Simulation summary

| formula | symmetry | case | theory | remark | result |
|---|---|---|---|---|---|
| Na3AuO | #221 | - | r2SCAN | - | maximum eigenvalue of the hole effective-mass tensor 1.30 m0; vertical energy spacing from the valence band edge to the next band below 0.31 eV; smallest splitting between the lowest and next conduction bands near the conduction band minimum 3.98 eV; minimum splitting between the top two valence bands near the VBM 0.22 eV; mean effective mass m* of the heavier charge carrier 1.30 m0 |
| NaMgPd2 | #123 | - | phonons alone in PBEsol, at 300 K | - | electron mean free path λ (300 K) 48.6 nm |
| ThPb | #225 | - | PBEsol | - | magnetization M 0.00 μB per atom |
| MoZn2 | #227 | - | r2SCAN | - | calculated E_g 0.00 eV |
| PdSiS | #29 | - | HSE06 | - | calculated minimum direct band gap 1.27 eV |
| BaBr2 | #164 | - | HSE06 | - | calculated E_g 5.45 eV |
| Pt4Cd3Ge5 | #215 | - | PBEsol | - | magnetization M 0.00 μB per atom |
| Cu10ZnNiTe8 | #81 | - | r2SCAN | - | site magnetic moment (max.) 0.65 Bohr magnetons; magnetization 0.00 T; magnitude of the spin polarization at the Fermi level 0.0 %; FM stabilisation energy against the most favourable competing order -21 meV per magnetic atom |
| stannite-type CuZn2GaS4 | - | temperature: 300 | Boltzmann equation in PET-MAD, on a structure that the potential relaxed and DFT didn't | - | wave-like tunneling fraction of κ_L at 300 K from the Boltzmann transport equation with a machine learning potential 1 %; fraction of the scattering of heat-carrying phonons arising from four-phonon (4ph) processes at 300 K in a Boltzmann transport calculation with a machine learning interatomic potential (MLIP) 17 %; phonon mean free path at 50% cumulative lattice thermal conductivity at 300 K (BTE, machine-learning potential) 233.2 nm |
| Hf2CoP | #59 | - | r2SCAN | - | calculated E_g 0.00 eV |
| Cs3PO4 | #121 | - | r2SCAN | - | volume 22.9 Å³/atom |
| Cs2GeSe4 | #12 | - | DD-r²SCANH with spin-orbit coupling | - | calculated E_g 3.34 eV |
| HoO(IO3) | #29 | - | r²SCAN+D4 | without LO-TO splitting | highest phonon wavenumber at q = 0 (without LO–TO splitting) 800 1/cm |
| δ-TaN | #225 | compare: structure | PBE against the same structure | - | GGA-PBE energy difference, this structure minus the lower one in the trial report 336 meV/atom |
| Cs2ThCl6 | Fm-3m | gap: HSE06 | the Bethe-Salpeter equation (on r²SCAN's bands) | - | Bethe-Salpeter binding energy E_b of the first singlet exciton 2.019 eV; first bright exciton energy above S_1 340 meV; first bright exciton's total oscillator strength 0.83 per nm³; oscillator strength f of the lowest-energy bright exciton, maximized over light polarization 0.8 per nm³; exciton singlet–triplet splitting 179.8 meV |
| SrCaAg2P2 | #164 | - | r²SCAN+rVV10 | - | volume 21.7 Å³/atom |